formula & space group & case & method & remark & result \\
\hline
O2_S substitutional complex in monolayer 1T-SnS2 without substrate & - & - & rev-vdW-DF2 & such values missed their lab check & charge-state transition level (2+/0) referenced to the VBM 0.00 eV; charge-state transition level (2+/0) under the CBM 1.49 eV; ε(+2/0) − E_vac -6.95 eV \\
Si & - & H in an interstitial position, charge 0, spin 1/2, about D3d symmetry, nucleus: Si with 4 Si at 2.36 Å, 6.68 Å from the atom with the most spin, mean of 6 alike & PBEsol on HSE06 geometries & this charge is never the stable one; probably depends on the cell's size; rough, as it's sensitive to the k-mesh; the isotropic part lacks core polarization & Fermi-contact hyperfine coupling a for silicon-29 -9.29 MHz; ²⁹Si dipolar hyperfine coupling T (A∥ = a_iso + 2T) -0.02 MHz \\
F on O's site in a stack of monoclinic HfO2(001) between TaC(001) electrodes & - & 8.9 Å from the electrode's outer plane at interface 1, in the monoclinic HfO2, at a site bonded to 3 Hf, 7.5×10¹³ per cm² & r²SCAN & one site in one model; not checked against measurements & E_f(EF,electrode) relative to molecular F2 and molecular O2 1.07 eV \\
low-cristobalite SiO2(101) (NH2 coverage: 4.9 nm⁻²) & - & band of the Si-N stretch of NH2 bonded to Si (mixed with the motion of the slab's own bonds; 3 modes per cell) at the reacting site before the step N-H* + Hf(NEtMe)4 → N-Hf(NEtMe)3* + HNEtMe, 1.6 nm² cell & r2SCAN+rVV10 & one of several forms of this termination & average length of the stretching bonds 1.707 Å; Cartesian harmonic force constant k coupling the two atoms along their bond 22.6 eV/Å²; participation of the named motion in the band 69 % \\
aqueous-phase Si–O bond scission by F⁻ in the Si(OH)3-OGe(OH)3 model cluster for the oxide of SiGe & - & 3 further explicit waters, etchant at 1 mol/L, associative path & r2SCAN-D4/SMD//B3LYP-D4 & this method missed its lab check & Gibbs energy of activation at 25 °C taken as the largest increase from the reactants or any preceding minimum 49.7 kJ/mol; decadic logarithm of the Eyring–Polanyi rate per bond in s⁻¹ at 25 °C with etchant at 1 mol dm⁻³ 4.1 \\
Ti2AlC & P6_3/mmc & vacancy-mediated migration of Cu, on Al's site, paired with a vacancy of Al & optB86b-vdW on r2SCAN geometries & the same calculation in r2SCAN missed its lab check & diffusion activation energy at constant vacancy concentration 0.74 eV \\
deprotonation of aqueous C3H6NO3⁻ to give C3H5NO3²⁻ and H⁺ & - & ligand, in any protonation state: L-serinate & ωB97M-V/SMD//B3LYP-D4 with 12 explicit outer waters & the method's mean absolute error on like measurements is 1.1 log units & pKa value at 25 °C 15.4; standard Gibbs free energy of reaction at 25 °C 87.8 kJ/mol \\
gas-phase reaction Si(CH3)3(OCH3) + SiH3NHSiH3 → Si(CH3)3(N(SiH3)2) + CH3OH & - & second reactant: a molecular model of an imide bridge; surface modeled: silicon nitride & ωB97M-V//ωB97X-D3(BJ) & - & κ_Eckart (highest TS, 100 °C) 1.5; κ_Eckart (highest TS, 200 °C) 1.3; κ_Eckart (highest TS, 300 °C) 1.2; κ_Eckart (highest TS, 400 °C) 1.1 \\
amorphous 1:3:2 indium-gallium-zinc oxide & - & Ga atom (bonded to 5 O; 3.71 Å from the defect) at an O vacancy (charge 0; the missing O was bonded to 2 In, 1 Ga and 1 Zn; nearest metals In at 1.8 Å, In at 1.9 Å, Ga at 2.2 Å, Zn at 2.5 Å and Ga at 3.6 Å) & LAK on r2SCAN geometries & such values missed their lab check; a learned potential made the glass & NQCC C_Q for Ga-71 16.4 MHz \\
amorphous phase of InGaZnO4 (3 K/ps quench) & - & O atom (bonded to 1 Ga and 2 Zn; 2.89 Å from the defect) at interstitial H (charge +1; as a hydroxyl; nearest metals Ga at 2.5 Å, Zn at 2.7 Å, Zn at 2.7 Å, In at 2.8 Å and Zn at 2.8 Å) & LAK on r2SCAN geometries & such values missed their lab check; a learned potential made the glass & ¹⁷O quadrupolar coupling constant C_Q 5.23 MHz \\
gas-phase dissociative ionization e⁻ + PH2(iPr) → PH(iPr)⁺ (rearranged) + H + 2 e⁻ & - & - & B2GP-PLYP-D3(BJ)//ωB97X-D3(BJ) & not checked against measurements & reaction threshold energy from thermochemistry at 0 K 11.14 eV \\
*SiH3 → *SiH2 + *H on the Co/Si-terminated CoSi2(110) facet & - & - & harmonic transition-state theory on RPBE//rev-vdW-DF2 & - & log10 of the rate constant of the forward reaction in s⁻¹ at 200 °C 11.7; log10 of the rate constant of the forward reaction in s⁻¹ at 300 °C 12.0; log10 of the rate constant of the forward reaction in s⁻¹ at 400 °C 12.3; log10 kb (s⁻¹ per site, unit coverages) at 300 °C 12.3 \\